{"compound": "monoclinic BeGa₂Br₄", "space_group": "P2₁", "method": "r2SCAN+rVV10, averaged at 300 K", "⟨mh*⟩ [m_e]": 1.66}